Simulation summary

formula; symmetry; system; functional; remark; result
FeSi2; P4/mmm; (110) surface, 7.6 Å film; HISS; -; density of states within about 0.2 eV of the Fermi level 0.274 states/eV per atom
CsRbCd₂Sb₂; P3̄m1; Ge incorporated on the Sb sublattice, on 1 of 8 sublattice sites; r2SCAN; -; substitution energy 1.58 eV
HfTe; P4/nmm; sheet, 1 layer; r2SCAN; -; density of states within about 0.2 eV of the Fermi level 0.724 states/eV per atom
Ti₄Nb₄Mo₄CoCu₃; P4̄3m; -; PBEsol; -; volume 15.0 Å³/atom
In₄NAs₃; P2₁; Al incorporated on the In sublattice (site 2 of 4), on 1 of 16 sublattice sites; r2SCAN-L; -; theoretical gap between filled and empty levels 0.000 eV
Y₃SeS₂; P3̄m1; La incorporated on the Y sublattice (next to 6 S), on 1 of 12 sublattice sites; OFR2; -; density of states within about 0.4 eV of the Fermi level 0.498 states/eV per atom
V₃Mo; Cmcm; -; HSEsol; -; density of states within about 0.2 eV of the Fermi level 1.008 states/eV per atom
MgFeRhPt; F4̄3m; Ni incorporated on the Rh sublattice, on 1 of 8 sublattice sites; PBEsol; -; substitution energy 0.53 eV
Ga₂AlBP₄; P3m1; neutral vacant Ga site (site 1 of 2), vs. pure elements, 32 atoms/cell; WC; doubtful: it includes the strain energy of another functional's geometry; formation energy 3.36 eV
Na₂ThAg₂Se₄ (001) surface; C2/m; 20.8 Å slab; HSE06; -; theoretical smallest direct gap 2.070 eV
MgScPtCu; F4̄3m; Ni incorporated on the Pt sublattice, on 1 of 8 sublattice sites; optB88-vdW; doubtful: it includes the strain energy of another functional's geometry; substitution energy 1.69 eV
Li₂CdSb (110) surface; Fm3̄m; 9.5 Å slab; MS-PBEl; -; density of states within about 0.2 eV of the Fermi level 0.356 states/eV per atom